DFT results

AlLaO6W in P312 by HSE06 hybrid DFT -> calculated widest gap in the density of states around EF 4.656 eV, calculated E_gap (HOMO-LUMO) 4.656 eV
Mo3VSe7Te in P3m1 by r²SCAN+D3(BJ) -> density of states N(E) averaged over approximately EF ± 0.4 eV 0.166 states/eV per atom, spin polarization near the Fermi level -11.57 %, highest spin magnetic moment among all atomic sites 1.101 Bohr magnetons
V3Mo2Cr4 in P-3m1, (10-10) surface, 7.2 Å film by r2SCAN meta-GGA -> density of states N(E) averaged over approximately EF ± 0.2 eV 0.891 states/eV per atom
NbO4Sr2(100) in I4/mmm, 6.0 Å thick layer by GGA-PBEsol -> surface energy σ 1.1 J/m2
Ba2N3Ta(001) in C2/c, 6.6 Å thick layer by HSE06 hybrid DFT -> nearest-neighbor distance averaged over all atoms 2.152 angstrom, film thickness (nucleus to nucleus) 4.940 angstrom, shortest nearest-neighbor distance 1.870 angstrom
AlGe2MgY in P3m1 by HISS -> calculated bandgap 0.0 eV
ScCoTiSi2 in C2/m by GGA-PBEsol -> lowest zone-centre optic mode frequency (negative when imaginary) 146.5 cm⁻¹
LaNi2PSn, film, in (100) orientation,, thickness ≈ 11 Å, indices referred to the ordered cell, Y substituted for the outermost La by HSE06 hybrid DFT -> calculated bandgap 0.0 eV
GeSSnTe in Pm, neutral Ge vacancy, supercell size: 32 atoms by GGA-PBEsol -> average displacement of first-nearest-neighbor atoms away from the defect site 0.725 angstrom, displacement d_max of the most displaced host atom 0.731 angstrom
Ni8Ru in I4/mmm by HSE12s -> density of states N(E) averaged over approximately EF ± 0.4 eV 0.348 states/eV per atom, spin polarization near the Fermi level -37.35 %, highest spin magnetic moment among all atomic sites 2.111 Bohr magnetons
CdSnHg2Se4 in Pmn21, (110) surface, 11.4 Å film by GGA-PBEsol -> surface energy σ 0.1 J/m2
LuO12Sb5Te in P1 by r²SCAN+D3(BJ) -> heat of formation -1.7 eV per atom
CoNi4Pt4(100) in I4/mmm, 11.9 Å thick layer by r2SCAN meta-GGA -> nearest-neighbor distance averaged over all atoms 2.542 angstrom, film thickness (nucleus to nucleus) 10.57 angstrom, shortest nearest-neighbor distance 2.363 angstrom
Ba2Bi2S5(110) in C2/m, 9.7 Å thick layer by SOGGA -> ionisation energy 3.8 eV
S3Sr2Y(10-10) in P-3m1, 10.5 Å thick layer by r²SCAN+D3(BJ) -> density of states N(E) averaged over approximately EF ± 0.2 eV 0.394 states/eV per atom
Au2Ni7 in P-31m by r²SCAN+rVV10 -> density of states N(E) averaged over approximately EF ± 0.4 eV 1.102 states/eV per atom, spin polarization near the Fermi level -70.69 %, highest spin magnetic moment among all atomic sites 0.845 Bohr magnetons
GaLa2Te in Cmcm by GGA-PBEsol (remark: without LO-TO splitting) -> highest Γ-point phonon frequency 161 cm⁻¹
BaClHO(010) in Pnma, 4.8 Å thick layer by HSE06 hybrid DFT -> calculated bandgap 5.8 eV
RbAuS2 in P4/mbm by DFT-LDA -> B0 36 GPa
CdPb2SnTe4(110) in P4mm, 6.3 Å thick layer by r2SCAN meta-GGA -> surface energy σ 0.1 J/m2
CKNSe in P21/c, Rb atom occupying a K lattice site, 1 out of 8 by r²SCAN+D3(BJ) -> substitution energy 0.0 eV
AlCuPt2(100) in I4/mmm, 8.0 Å thick layer by r2SCAN meta-GGA -> density of states N(E) averaged over approximately EF ± 0.2 eV 0.421 states/eV per atom
Cu5Ni2Pt(100) in I4/mmm, 3.6 Å thick layer by MACE-MPA-0 (machine-learned potential) -> surface energy σ 1.6 J/m2
As2AuBa2Cu(11-20) in P-6m2, 6.6 Å thick layer by r2SCAN meta-GGA -> calculated Eg (direct) 0.261 eV